[BLYP] β-Ag2Te (space group P21/c) (remark: it relaxed far from the starting structure): formation energy = -0.17 eV/atom [measured: formation enthalpy -36 kJ/mol (monoclinic, 298 K)]
[r²SCAN+rVV10] rock-salt CsF (space group Fm-3m): static dielectric constant = 7.7 [measured: static permittivity 8.08 (NaCl structure, 300 K, 500 Hz to 20 MHz)]